Calculated properties

wurtzite GaN, B at the Ga position, charge 0, atom: N with 4 Ga at 1.93 to 1.94 Å, 3.3 Å from the defect / PBEsol ΔSCF on r²SCAN geometries (remark: such values missed their lab check) / N 1s BE shift vs. pristine crystal -0.09 eV
amorphous mixed oxide of indium, gallium and zinc in the atomic proportions 1:1:2, O atom (bonded to 3 Zn; 2.76 Å from the defect) at interstitial H (charge +1; as a hydroxyl; nearest metals Zn at 2.3 Å, In at 2.5 Å, Zn at 2.6 Å, In at 2.7 Å and Zn at 3.2 Å) / r2SCAN (remark: such values missed their lab check; a learned potential made the glass) / ¹⁷O NMR quadrupolar coupling parameter C_Q 4.04 MHz / EFG tensor asymmetry 0.04